First-principles data

ωB97M-V/SMD//B3LYP-D4 with 12 explicit outer waters plus a DLPNO-CCSD(T) correction found without them predicts that the complexation reaction [TaO(OH)3(H2O)2] + C3H7NO2 ⇌ [TaO(C3H7NO2)(OH)3(H2O)] + H2O in aqueous medium (ligand, in any protonation state: L-alaninate) (remark: not checked against measurements, and ωB97M-V/SMD's mean absolute error on binding constants is 1.8 log units) has a log10 equilibrium constant (25 °C) of 0.2.
ωB97M-V/C-PCM//B3LYP-D4 with no outer waters predicts that the aqueous conversion of [Ti(OH)4(H2O)2] and C2H6O2 into [Ti(C2H5O2)(OH)3] with elimination of 3 H2O (ligand, in any protonation state: ethylene glycol) (remark: not checked against measurements, and ωB97M-V/SMD's mean absolute error on binding constants is 8.1 log units) has a log10 equilibrium constant (25 °C) of 5.1.
PBE0-D3(BJ)/SMD//B3LYP-D4 with 12 explicit outer waters predicts that the aqueous equilibrium [MoF(OH)3(H2O)2] + HF ⇌ [MoF2(OH)2(H2O)2] + H2O (remark: not checked against measurements, and ωB97M-V/SMD's mean absolute error on binding constants is 1.8 log units) has a log10 equilibrium constant (25 °C) of 3.5.
LC-ωPBE-D3(BJ)/SMD//B3LYP-D4 with no outer waters gives the complexation reaction [TaO(OH)3(H2O)2] + HF ⇌ [TaF(OH)4(H2O)] + H2O in aqueous medium (remark: not checked against measurements, and ωB97M-V/SMD's mean absolute error on binding constants is 8.1 log units) a log10 equilibrium constant (25 °C) of 11.8.